Simulation summary

With PET-OMat-S (machine-learned potential), we obtain for a (111) slab of intermetallic AuIn₂ (Fm3̄m, no. 225) (film thickness 7.5 Å) an E_surf of 0.4 J/m^2. Calculations on a (010) slab of indium gallium aluminum arsenide (InGaAlAs₃) (Imm2, no. 44) (film thickness 8.2 Å) with PET-OMat-S (machine-learned potential) yield an E_surf of 0.5 J/m^2.